[r²SCAN] interstitial O near the interface of SiO2 on Si(001) under 1.5% biaxial compression, 0.1 Å into the Si from interface 1, bonded to 2 Si at charge 0, bonded to 2 Si at charge -2 (remark: one site in one model; one charge is only metastable; the same calculation in HSE06 missed its lab check): E_t − E_v (0/-2), Si = 1.95 eV